{"compound": "reaction Mo((CH3)3CN)2(N(CH3)2)2* → Mo((CH3)3CN)2(N(CH3)2)* + N(CH3)2* on Mo(110) precovered with 9.1 O per nm²", "system": "1.75 nm² cell", "method": "r2SCAN+rVV10//rev-vdW-DF2", "remark": "the same calculation in rev-vdW-DF2 missed its lab check on clean surfaces' barriers; the saddle has no imaginary mode on a rigid slab", "apparent activation energy relative to the gas-phase reactant [eV]": -3.20, "change in apparent activation energy relative to the clean surface, both measured from the gas phase [eV]": 1.34}
{"compound": "cleavage reaction N2H4(a) → 2 NH2(a) on the CH2CHCH2-covered Rh(111) facet (3.0 CH2CHCH2 per square nanometre)", "system": "1.01 nm² cell", "method": "RPBE//rev-vdW-DF2", "remark": "any barrier to entering the layer is left out", "apparent activation energy relative to the gas-phase reactant [eV]": 0.57}